a-SiO₂ (4.1 OH/nm²), band of the antisymmetric deformation of CH3 bonded to C (mixed with the scissor of CH2 bonded to C and N; antisymmetric deformation of CH3 bonded to N; 6 modes per cell) at the reacting site after the step O-H* + Hf(NEtMe)4 → O-Hf(NEtMe)3* + HNEtMe, 1.5 nm² supercell / r2SCAN+rVV10 (remark: such values missed their lab check in r2SCAN+rVV10; one small patch, and a learned potential made the glass; the product may have lower forms) / intensity-weighted mean harmonic frequency 1480 cm^-1 / harmonic wavenumber with deuterium substituted for hydrogen 1062 cm^-1
clean 2×1-reconstructed Si(001) surface, band of the bend of SiH bonded to C and two Cl (2 modes per cell) at the reacting site after the step SiH2Cl2(g) → SiHCl2* + H* (at the two atoms of one dimer (bare Si and bare C)), 2.4 nm² supercell / rev-vdW-DF2 (remark: the product may have lower forms) / intensity-weighted mean harmonic frequency 763 cm^-1